DFT results

NaCrO2(SO4) (P2_1/m, no. 11) by r2SCAN+U => formation energy from the elements -1.7 eV per atom
LiLa2TaO6 (R-3, no. 148) by HSE06 => formation energy from the elements -3.2 eV per atom
MgRh7H2 (Fm-3m, no. 225) by PBE => formation energy from the elements -0.1 eV per atom
platinum dioxide (I4/m, no. 87) by HSE06+D3 => formation energy from the elements -0.3 eV per atom [experiment: PtO2 (phase not stated): formation enthalpy = -134 kJ/mol, or -0.464 eV/atom (298 K)]
arsenic (C2/m, no. 12) by r2SCAN => formation energy from the elements 0.0 eV per atom [experiment: As (yellow): formation enthalpy = 3.53 kcal/mol (298 K, relative to gray As)]
OsIrB2 (Imm2, no. 44) by r2SCAN => formation energy from the elements -0.2 eV per atom
Ca2Os2Al2B (I4/mmm, no. 139) by r2SCAN => formation energy from the elements -0.4 eV per atom
NiGe(OH)6 (R3, no. 146) by r2SCAN+U+rVV10 => formation energy from the elements -1.3 eV per atom
CaPt3P (P4/nmm, no. 129) by r2SCAN+rVV10 => formation energy from the elements -0.9 eV per atom
Na2LiNi3O8 (R-3m, no. 166) by r2SCAN+U => formation energy from the elements -1.1 eV per atom
Tl4OBr2 (C2/m) by r2SCAN+rVV10 => formation energy from the elements -0.7 eV per atom
Hf4Re3Co (Im-3m, no. 229) by r2SCAN => formation energy from the elements -0.4 eV per atom